| crystal | space group | functional | result |
|---|---|---|---|
| FrK4Br5 | Immm, orthorhombic | HSE | formation energy from the elements -1.9 eV/atom |
| HfS2 | C2/m | PET-OMAD-S (machine-learned potential) | average volume per atom 22 A^3/atom |
| TaPt2Ag | I4/mmm, tetragonal | HSE | average volume per atom 16 A^3/atom |
| Ta3Au2 | I4/mmm | WC | D(E) averaged from about 0.2 eV below to about 0.2 eV above E_F 0.612 states/eV per atom |